Simulation summary

formula  symmetry  case  method  remark  result
diamond cubic Si  Fd-3m, cubic  Cd interstitial, net spin moment: 1 μB for charge +1, 0 μB for charge 0, metastable defect configuration for charge 0  HSE06  one charge is never the lowest (negative U); such energies were too low in their lab check  vertical emission energy if radiative (electron capture at charge +1) 0.22 eV; vertical photoionization energy (electron release from charge 0) 0.24 eV; vertical emission energy if radiative (hole capture at charge 0) 0.90 eV; vertical photoionization energy (hole release from charge +1) 0.92 eV
alpha-quartz SiO$_{2}$  -  Ag interstitial, net spin moment: 1 μB for charge 0, 0 μB for charge -1, metastable defect configuration for charge -1  HSE06  one charge is never the lowest (negative U); such energies were too low in their lab check  vertical emission energy if radiative (electron capture at charge 0) 0.54 eV; vertical photoionization energy (electron release from charge -1) 3.28 eV; vertical emission energy if radiative (hole capture at charge -1) 4.54 eV; vertical photoionization energy (hole release from charge 0) 7.28 eV
4H-SiC  -  Ca incorporated on the Si sublattice, at the k site of Si, total magnetic moment 1 μ_B for q = +1 and 2 μ_B for q = 0  r2SCAN  the spin is unsure; may be a broken-symmetry spin state; such energies were too low in their lab check  vertical emission energy if radiative (electron capture at charge +1) 2.16 eV; vertical photoionization energy (electron release from charge 0) 2.60 eV; vertical photoionization energy (hole release from charge +1) 0.44 eV
monoclinic HfO$_{2}$  -  Ru interstitial, N↑ − N↓ equivalent to 1 μB at q = -1 and 0 μB at q = -2  DD-r2SCAN  one charge is never the lowest (negative U); the host also self-traps holes; such values missed their lab check  vertical emission energy if radiative (hole capture at charge -2) 4.34 eV; vertical photoionization energy (hole release from charge -1) 6.32 eV
baddeleyite (ZrO$_{2}$)  -  F interstitial, net spin moment: 1 μB for charge 0, 0 μB for charge -1, metastable defect configuration for charge 0  r2SCAN  such energies were too low in their lab check  vertical emission energy if radiative (electron capture at charge 0) 2.10 eV
beta-Ga$_{2}$O$_{3}$  -  Ga vacancy defect, Ga site type: 4 × O at mean 1.84 Å, spin polarization 1 μB at q = 0 and 2 μB at q = -1, metastable minimum used for q = 0  DD-r2SCAN  one charge is never the lowest (negative U); may be a broken-symmetry spin state; the host also self-traps holes; such values missed their lab check  vertical emission energy if radiative (hole capture at charge -1) 0.63 eV; vertical photoionization energy (hole release from charge 0) 3.48 eV
beta-Si$_{3}$N$_{4}$  P6$_{3}$/m, hexagonal  vacancy–vacancy defect pair (Vac$_{\mathrm{N}}$–Vac$_{\mathrm{Si}}$), N site type: 3 × Si at mean 1.73 Å, spin polarization 0 μB at q = -1 and 1 μB at q = -2, metastable minimum used for q = -1  r2SCAN  a lower electronic state was found; one charge is never the lowest (negative U); such energies were too low in their lab check  vertical emission energy if radiative (electron capture at charge -1) 4.02 eV; vertical photoionization energy (electron release from charge -2) 4.63 eV; vertical emission energy if radiative (hole capture at charge -2) 0.36 eV; vertical photoionization energy (hole release from charge -1) 0.97 eV
InGaZnO4  P2/m  Tc on Ga's site, with its cations ordered, net spin 1 μB at charge +3 and 2 μB at charge +2  HISS  such values missed their lab check  vertical emission energy if radiative (electron capture at charge +3) 2.39 eV; vertical photoionization energy (hole release from charge +3) 1.66 eV
wurtzite GaN  P6$_{3}$mc, hexagonal  Sn–vacancy defect pair (Sn$_{\mathrm{Ga}}$–Vac$_{\mathrm{N}}$), N↑ − N↓ equivalent to 1 μB at q = +1 and 0 μB at q = 0  DD-r2SCAN  a lower electronic state was found; such values missed their lab check  vertical emission energy if radiative (electron capture at charge +1) 0.08 eV; vertical photoionization energy (electron release from charge 0) 1.61 eV; vertical emission energy if radiative (hole capture at charge 0) 2.08 eV; vertical photoionization energy (hole release from charge +1) 3.61 eV
corundum (Al$_{2}$O$_{3}$)  -  Rh incorporated on the Al sublattice, N↑ − N↓ equivalent to 2 μB at q = +2 and 1 μB at q = +1  HISS  such values missed their lab check  vertical emission energy if radiative (electron capture at charge +2) 7.83 eV; vertical photoionization energy (hole release from charge +2) 1.62 eV